Simulation summary

formula & space group & case & observed & theory & remark & specific surface energy [J/m^2] \\
\hline
zinc-blende GaP & F-43m & (110) surface, 9.7 Å film & surface energy 1.5 J/m² (single crystal, (110) face, indentation bend fracture) & MS2 & doubtful: it includes the strain energy of another functional's geometry & 0.89 \\
CdSe$_5$Zn$_4$(100) surface & I$\bar{4}$m2, tetragonal & film thickness 8.0 Å & - & DFT-LDA & - & 0.49 \\